First-principles data

We ran r2SCAN on YbCoGe2 in Cmcm, #63 and found that its bare intraband plasma frequency ħω_p is 4.04 eV, its lowest principal unscreened plasma frequency is 3.15 eV, its lowest plasmon excitation energy is 16.45 eV, its plasmonic figure of merit −ε′/ε″ at 633 nm is 0.19, its absorptance averaged over the solar spectrum in the opaque limit is 45 % and its T_vis of a 10 nm film is 43 %. We ran r2SCAN on Ta3Mo4 in R-3m, #166 and found that its shear elastic modulus is 106 GPa, its elastic modulus is 279 GPa, its Poisson's ratio is 0.31, its calculated density is 13.3 g/cc, its bulk modulus −V(∂P/∂V) is 246 GPa and its universal anisotropy index A^U is 0.31.